First-principles data

PBEsol gives the band of the Hf-Cl stretch of Cl bonded to Hf (mixed with the skeletal bend at Hf bonded to three Cl and three O; skeletal bend at Hf bonded to Cl and six O; one mode per cell) at the reacting site after the step O-H* + HfCl4 → O-HfCl3* + HCl on OH-covered monoclinic HfO₂(1̄11) (2.3 terminal OH nm⁻², 2.3 bridging OH nm⁻²) (simulation cell of 1.3 nm²) (remark: such values missed their lab check in r2SCAN+rVV10; the product may have lower forms; less sure, as it couples to atoms that were held) a harmonic wavenumber of 350 cm-1. LDA on rescaled PBEsol geometries predicts that the open step along [11-2] on the (111) surface of CoSi₂ (cobalt disilicide) (C1 (fluorite) structure, non-reconstructed stepped (153) surface, whole Si-Co-Si sandwich outermost, one-layer steps between 5.6 Å terraces, energetically most favourable edge in PBEsol halfway between the chemical potential limits, edge coordination down to 5 at Si, surplus of 1 Si per step period over crystal and terraces) (remark: such dipoles came out smaller than the few measured ones) has a step dipole moment per period (positive if it lowers the work function) of 0.248 D. spin-polarized r2SCAN+rVV10 on geometries relaxed without spin gives a shorted Hf₀.₅Zr₀.₅O₂-based FeCAP (Pca21 phase, (001) orientation) with MoSi₂(001) electrodes terminated by silicon (8 cation planes thick, ordered alloy, tetragonal MoSi2 strained to fit the film, abrupt single-domain model, polarization counted from cubic fluorite, polarized from bottom to top, with one O vacancy in the outermost layer at the bottom interface, one per 53 Å², neutral cell) (remark: not checked against measurements) a vacancy formation energy (relative to O2 at 0 K, uncorrected) of 4.23 eV. LDA gives a two-dimensional SnSe monolayer with the SnS-type lattice (at +2% strain along the armchair axis with the other axis held, in a form with the polar displacement turned along the zigzag axis, on the polar form's lattice) (remark: not checked against measurements) an energy relative to the polar form of 3.01 meV per 4-atom cell. r2SCAN with half a core hole gives an O atom (neighbours Ga at 1.80 Å (which has 4 O), Zn at 1.87 Å (4 O), In at 2.20 Å (6 O); 3.53 Å from the defect) at an O vacancy (charge 0; the missing O was bonded to 1 Ga and 2 Zn; nearest metals Zn at 1.8 Å, Zn at 2.4 Å, Ga at 3.5 Å, Zn at 3.6 Å and Zn at 3.6 Å) in InGaZnO₄ in the amorphous state (spectral broadening 1 eV, measured ZnO peak used as the energy calibration standard) (remark: not checked against measurements; a learned potential made the glass; it may ionize in a larger cell; includes a lasting rearrangement of the glass) a peak cross-section of the O K-edge absorption (1st of 2 peaks) of 0.96 Mb and a peak cross-section of the O K-edge absorption (2nd of 2 peaks) of 1.08 Mb. ωB97M-V//ωB97X-D3(BJ) predicts that gaseous ReS2⁺ (cation of: rhenium disulfide) (remark: a ground state's spin is unsure) has a ground-state spin multiplicity of 3. r2SCAN+rVV10 predicts that single Ta atom on defective monolayer h-BN (free-standing, 4-atom vacancy: one B and its three first neighbours) (where the atom settles on the sheet) has a Bader charge of Ta of 1.04 e, a Hirshfeld moment of Ta of 1.06 μB, a net spin moment of 1 μB and a shortest Ta-B distance of 2.38 Å. r2SCAN with HSE06 band edges gives the point defect Hᵢ in alpha-silicon nitride (using elemental reference phases for the atomic chemical potentials) (remark: a lower state may be missing; not checked against measurements) a formation energy with Fermi level in mid gap of 1.09 eV and a most stable charge with Fermi level in mid gap of 1 e. HSE06 on r2SCAN+rVV10 geometries predicts that polar Pca2₁ HfO₂ containing Ca on 3.12% of cation sites together with compensating O-site vacancies on 1.56% of O sites (biaxially strained (+2%) (001) film, single Hf₃₁CaO₆₃ SQS, coherent polarization reversal by exchange of the polar and nonpolar spacer layers) has a calculated band gap (at the transition state) of 5.37 eV. HSE06 predicts that 6.25% Si-substituted polar orthorhombic ZrO₂ (Pca21) with layer-by-layer dopant filling of adjacent cation planes normal to b (fully relaxed Zr₃₀Si₂O₆₄ supercell) (remark: not checked against measurements) has a Hill bulk modulus of 181 GPa and a Hill shear modulus of 84 GPa. ωB97X-D3(BJ) gives gaseous FeCpH(CO) (name: carbonyl(cyclopentadienyl)hydridoiron) a Hirshfeld spin population on the lone H on the central Fe of -0.04 and a Hirshfeld spin population on the carbonyl ligand of -0.02. HSE06 on r2SCAN+rVV10 geometries gives a 3-layer stack of BN in Ab Bc Ab stacking (bottom-up stacking notation, uppercase anions) (remark: not checked against measurements) a calculated band gap of 5.71 eV.